compound & space group & functional & result \\
\hline
NiCu4Au & C2/m & r²SCAN & elastic constant (C46) -8.2 GPa \\
Ag5SbO4 & C2/m & r²SCAN & elastic constant (C44) 5.3 GPa; elastic constant (C55) 39.3 GPa; elastic constant (C66) 27.5 GPa; elastic constant (C15) -4.4 GPa; elastic constant (C25) -3.3 GPa; elastic constant (C35) 4.4 GPa \\